DFT results

Compound, Case, Functional, Remark, "Ga 2p3/2 BE (vs. E_F, one-point calibration to experiment) [eV]"
bare Pd(111) slab, "Ga atom (in C2H5Ga; bonded to C, and to 3 Pd of the surface) of reacted GaEt3 (split into C2H5Ga (on Pd) and 2 × C2H5 (on Pd)), surface coverage 0.95 nm⁻²", r2SCAN ΔSCF on r2SCAN+rVV10 geometries, "its lab check passed, but had no case like this; its calibration, in a metal, may not carry over; other products may be lower", 1116.19